First-principles data

Calculations on MoSiC2 (P3m1, No. 156) with MACE-MPA-0 (machine-learned potential) yield a lowest optical phonon at the zone centre (negative if imaginary) of -95.96 cm⁻¹.

With PBE+D3(BJ), we obtain for InTe (C2/m, No. 12) a lowest optical phonon at the zone centre (negative if imaginary) of 44.46 cm⁻¹.

Calculations on InGaSe2 (R3m) (-1.6% biaxial strain in the (0001) plane) with LDA yield a lowest optical phonon at the zone centre (negative if imaginary) of 47.48 cm⁻¹.

Calculations on RuPtNiSi6 (Imm2, No. 44) with MACE-MPA-0 (machine-learned potential) yield a lowest optical phonon at the zone centre (negative if imaginary) of 61.58 cm⁻¹.

With bond-order (force field), we obtain for WZ GaAs (uniaxially strained by +0.75% along [0001]) a lowest optical phonon at the zone centre (negative if imaginary) of 93.55 cm⁻¹.

Calculations on Li3AuCl4 (I4/mmm) with PET-OMat-S (machine-learned potential) yield a lowest optical phonon at the zone centre (negative if imaginary) of -55.54 cm⁻¹.

With rigid-ion Morse (force field), we obtain for TiSiO4 (C2, No. 5) a lowest optical phonon at the zone centre (negative if imaginary) of 54.81 cm⁻¹.

With rigid-ion Morse (force field), we obtain for Ba2ZrTiO6 (P4/mmm, No. 123) a lowest optical phonon at the zone centre (negative if imaginary) of 104.3 cm⁻¹.

With PBE, we obtain for Cs2FI (R-3m) (at 3 GPa) a lowest optical phonon at the zone centre (negative if imaginary) of 56.40 cm⁻¹ and a mean electronic relative permittivity of 3.006.

With PBEsol, we obtain for 4H-SiC (P63mc) (-1% biaxial strain in the (11-20) plane) a lowest optical phonon at the zone centre (negative if imaginary) of 187.2 cm⁻¹, a mean electronic relative permittivity of 7.169 and a long-wavelength refractive index (mean over directions) of 2.678. In the lab, unstrained SiC (4H, P63mc) shows an electronic permittivity of 6.78 (along c) and a refractive index of 2.698 (at 498 nm).

Calculations on AuBiF4 (Cmmm, No. 65) with SevenNet-l3i5 (machine-learned potential) (remark: doubtful: it relaxed to a cell whose proportions differ from the given one's by over 8%) yield a lowest optical phonon at the zone centre (negative if imaginary) of -119.5 cm⁻¹.

With MACE-MPA-0+D3(BJ) (machine-learned potential), we obtain for ScAl3O6 (R-3, No. 148) a lowest optical phonon at the zone centre (negative if imaginary) of 217.3 cm⁻¹.

With PET-OMat-S (machine-learned potential), we obtain for Ni2PAs (Amm2, No. 38) a lowest optical phonon at the zone centre (negative if imaginary) of -44.34 cm⁻¹.

With PBE, we obtain for PbHgSSe (R3m, No. 160) a lowest optical phonon at the zone centre (negative if imaginary) of 10.87 cm⁻¹.

Calculations on LiBiF6 (R-3, No. 148) with PBEsol yield a lowest optical phonon at the zone centre (negative if imaginary) of 97.88 cm⁻¹, a mean electronic relative permittivity of 2.457, a long-wavelength refractive index (mean over directions) of 1.567 and a birefringence (extraordinary less ordinary index) of 0.006.

With MACE-MPA-0 (machine-learned potential), we obtain for Y2Sc2AlN5 (R3m, No. 160) a lowest optical phonon at the zone centre (negative if imaginary) of 99.55 cm⁻¹.

With PET-OMat-S (machine-learned potential), we obtain for rutile HfO2 (+3% equibiaxial strain in (001), other strain components zero) a lowest optical phonon at the zone centre (negative if imaginary) of 87.84 cm⁻¹.

With PBEsol, we obtain for half-Heusler TiCoAs (at 2.5 gigapascals) a lowest optical phonon at the zone centre (negative if imaginary) of 264.3 cm⁻¹ and a mean electronic relative permittivity of 18.80.

Calculations on In2PAs (R3m, No. 160) with PET-OMat-S (machine-learned potential) yield a lowest optical phonon at the zone centre (negative if imaginary) of 47.54 cm⁻¹.

Calculations on β1-Ni3Si with AM05 yield a lowest optical phonon at the zone centre (negative if imaginary) of 203.4 cm⁻¹.

Calculations on CoGe2NiSi4 (Pm, No. 6) with MACE-MPA-0 (machine-learned potential) yield a lowest optical phonon at the zone centre (negative if imaginary) of 41.85 cm⁻¹.

Calculations on CdZn2S3 (P3m1) (-2.4% biaxial strain in the (0001) plane) with PBE yield a lowest optical phonon at the zone centre (negative if imaginary) of 44.90 cm⁻¹, a mean electronic relative permittivity of 6.111 and a long-wavelength refractive index (mean over directions) of 2.472.

Calculations on Fe2CoPd (P4/mmm, No. 123) with PET-OMat-S (machine-learned potential) yield a lowest optical phonon at the zone centre (negative if imaginary) of 125.5 cm⁻¹.

With LDA, we obtain for AgSbBr4 (P3m1, No. 156) a lowest optical phonon at the zone centre (negative if imaginary) of 28.39 cm⁻¹.